Q: What does r2SCAN + Boltzmann transport with a constant mean free path give for LaIr2B2C [I4/mmm] (r2SCAN structure) (remark: this method missed its lab check)?
A: The Hall carrier concentration nH at 295 K (from the magnitude of the mean RH) is 2.04 ×10²² cm⁻³ and the Hall mobility per nanometre of carrier mean free path (T = 295 K) is 2.40 cm²/Vs.

Q: What does HSE06 ΔSCF on r2SCAN+rVV10 geometries give for a C atom (in C2H5Zn; bonded to 2 H, C and Zn) of reacted ZnEt2 (split into C2H5Zn (on As) and C2H5 (on Ga)) on bare GaAs(110) surface (adsorbed at a surface density of 0.74 × 10¹⁴ per cm²) (remark: its lab check passed, but had no case like this; other products may be lower)?
A: The carbon 1s ionisation energy referred to the adsorbate-free surface's vacuum level after calibration against a single measured line is 288.61 eV.